DFT results

r2SCAN gives near-interface V_O, a-Al2O3 on bixbyite In2O3(001) (1.1 Å into the amorphous Al2O3 from interface 2, at a site bonded to 3 Al + 1 In) (remark: one site in one model; shallow levels aren't counted; a nearby site is lower; a lower state of another sort isn't counted; a lower structure may be missing) a lowest-energy charge state throughout the gap of In2O3 (bixbyite) of 2 e.
DD-r2SCAN gives a Bi-vacancy complex in diamond-cubic Ge (No. 227) (in its lowest form at each charge) (remark: the spin is unsure) an E(1-/2-) - E_VBM of 0.39 eV, a rate of change with pressure of ET − EV for the (-1/-2) level of 4 meV/GPa and a pressure coefficient of the energy separation from the (-1/-2) level up to the CBM of 44 meV/GPa.
r2SCAN+rVV10 on r2SCAN geometries predicts that an extra Sn atom in H-free amorphous silicon oxycarbide with 9% C (Fermi level at mid-gap) (remark: not checked against measurements; the glass is a bond-switching model; no lower charge was tried) has a ground-state charge state of 0.00 e.
r2SCAN+rVV10 predicts that the reaction Si-O + HCl → Si-Cl + H-O of one molecule with one Si-O bond in amorphous HfSiO4 network (at one 1.57 Å bond picked for a low transition state, with the attacked Si bonded to 4 O, and the leaving O to 1 Si and 1 Hf at an angle of 163° to the bond, before the molecule comes) (remark: a learned potential made the glass) has a Bader charge on Si at the site of attack of 3.24 e and a Bader charge on the leaving O atom of -1.49 e.
rev-vdW-DF2 predicts that the band of the N-H stretch of NH bonded to Hf and Si (one mode per cell) at the reacting site after the step N-H* + Hf(NEtMe)4 → N-Hf(NEtMe)3* + HNEtMe on Si(100)-(2×1) with coadsorbed NH2 and H (one pair per dimer, all NH2 along one edge of the dimer row) (1.2 nm² cell) (remark: the product may have lower forms) has an average interatomic distance in the bonds that stretch of 1.028 angstrom.
rev-vdW-DF2 predicts that an ordered monolayer of the sulfonic acid C4H10O3S (R-SO3H → RSO3* + H*, R = butyl, H* on a surface anion) on bare anatase TiO2(101) (2.58 molecules per nm², 1 per cell) (remark: this kind of calculation missed its lab check; such changes were mostly too negative) has a coating-induced work function change Δφ from the vacuum level shift under flat-band conditions of -1.11 eV.
r2SCAN+rVV10 on rev-vdW-DF2 geometries predicts that an ordered monolayer of the aminosilane C12H29NSi (O-H* + R-SiMe2(NMe2) → O-SiMe2R* + HNMe2, R = octyl) on 4H-SiC(0001), with one OH on each top Si atom (2.44 molecules per nm², 1 per cell) (remark: this kind of calculation missed its lab check; on the hexagonally stacked one of this polytype's two terraces; such changes were mostly too negative; the uncoated slab has two close forms, which differ in work function) has a coating-induced work function change Δφ from the vacuum level shift under flat-band conditions of -0.16 eV.
harmonic transition-state theory on r2SCAN+rVV10//rev-vdW-DF2 gives the reaction Ir(CH2CHCHCH2)(Cp)* + O* → Ir(CH2CHCCH2)(Cp)* + OH* on Ir(211) precovered with 7.7 O per nm² (1.82 nm² cell) (remark: the same calculation in rev-vdW-DF2 missed its lab check on clean surfaces' barriers; may be too fast, as any rise to the separated fragments isn't counted) a log10 of the forward reaction rate per site in s⁻¹ at unit coverages and 200 °C of 2.3, a log10 of the forward reaction rate per site in s⁻¹ at unit coverages and 300 °C of 4.3 and a log10 of the forward reaction rate per site in s⁻¹ at unit coverages and 400 °C of 5.7.
LDA on PBEsol geometries predicts that tungsten atoms randomly occupying tantalum lattice sites in Ta (No. 229) (25.0 per 100 lattice sites) has a g(EF), electronic density of states per atom at the Fermi level of 0.98 states/(eV atom).
RPBE//rev-vdW-DF2 predicts that the reaction Ni(CH2CHCH2)(CH2CHCH)* → Ni(CH2CHCH2)* + CH2CHCH* on Al-terminated Ni2Al3(10-11) (remark: the saddle has no imaginary mode on a rigid slab; the barrier may be far too high, as the path may not begin at the reactant's lowest pose) has a barrier height from the adsorbed reactant to the transition state of 0.46 eV.
HSE06 ΔSCF on r2SCAN+rVV10 geometries predicts that a Ta atom (in C12H29N3Ta; bonded to 3 N, and to 2 O of the surface) of the adsorbed product of the step O-H* + Ta(NtBu)(NEt2)3 → O-Ta(NtBu)(NEt2)2* + HNEt2 on am-InGaZnO4 with a surface OH concentration of 6.9 per nm² (coverage 0.86 per nm²) (remark: its lab check passed, but had no case like this; one small patch, and a learned potential made the glass; the surface is metastable, as it has a lower form; its calibration, in a metal, may not carry over; the product may have lower forms; less sure for a transition metal in a compound) has a Ta 4f7/2 core-level binding energy (CLBE, from the surface's pre-adsorption vacuum level, aligned to one measured peak) of 28.90 eV.
PBEsol predicts that a lone F ad-atom on W(100) (remark: the same calculation in r2SCAN+rVV10 missed its lab check on barriers) has a lowest-barrier direction's hop activation energy of 0.132 eV and an activation energy for adatom hopping in the second easiest direction of 0.266 eV.
HSE06 predicts that a Sn atom occupying a Hf lattice site neighboring a N interstitial defect in m-HfO2 (charge 0, spin 1/2, about C1 symmetry, nucleus: O with 3 Hf at 2.09 to 2.18 Å, 2.59 Å from the atom with the most spin) has an isotropic hyperfine interaction with the oxygen-17 nucleus of -7.96 MHz, an electron–nuclear dipolar coupling constant T for ¹⁷O (A∥ = A_iso + 2T) of -4.17 MHz, an e²qQ/h for ¹⁷O of 1.61 MHz, an asymmetry parameter of the electric-field-gradient (EFG) tensor of 0.21, a Voronoi spin population of the atom of 0.023 electrons and a s contribution to the site's PAW-sphere spin magnetisation of 0.001 electrons.
r2SCAN predicts that a Ga atom (bonded to 4 O; 2.66 Å from the defect) at an O vacancy holding one H (charge -1; as H on metal; the missing O was bonded to 3 Ga; nearest metals Ga at 2.0 Å, Ga at 2.0 Å, Ga at 2.6 Å, Ga at 2.7 Å and Ga at 3.0 Å) in amorphous form of Ga2O3 (remark: not checked against measurements; a learned potential made the glass; metals trap two of the electrons; without the cell's charged background, about 0.2 eV higher per unit of positive charge; with the core hole its sign may differ) has an initial-state ΔBE(Ga 1s) vs. the Ga mean in the defect-free film of 0.07 eV and a Ga 1s binding energy shift without final-state effects, relative to the same atom in the absence of the defect of -0.15 eV.
r2SCAN on r2SCAN+rVV10 geometries predicts that the reaction Si-CH3 + H2S → Si-SH + CH4 of one molecule with one Si-CH3 bond in organosilicate glass (SiCOH) with one methyl group to three Si (modelled as Si30C10O55H30) (at one 1.84 Å bond picked for a low transition state, with the attacked Si bonded to 3 O and 1 C, and the leaving C to 3 H and 1 Si at angles of 109°, 111° and 112° to the bond) (remark: the same calculation in r2SCAN+rVV10 missed its lab check on reaction energies; the glass is a bond-switching model) has an overall reaction energy from the separated molecule and glass to the reacted glass and gaseous by-product (negative if exothermic) of -0.59 eV.
DD-r2SCAN predicts that an Al atom occupying a Si lattice site neighboring a F atom occupying an O lattice site in ZrSiO4 (No. 141) (in its lowest form at each charge) (remark: the supercell may bias an open shell's anisotropy; not checked against measurements) has a minimum principal component of the elastic dipole tensor, charge state +1, Fermi level at the valence band maximum (positive for expansion) of 4.7 eV, an elastic dipole tensor, middle principal component, q = +1, EF at VBM, positive if the defect expands the lattice of 7.2 eV and a maximum eigenvalue of the elastic dipole tensor Pij for q = +1 and EF = E_VBM (positive = expansive) of 13.0 eV.